BaZnBO3F (space group P-6), +3% biaxial strain in the (11-20) plane; DFT (PBEsol) (remark: without LO-TO splitting); highest-frequency Γ mode without LO–TO splitting: 1227 cm^-1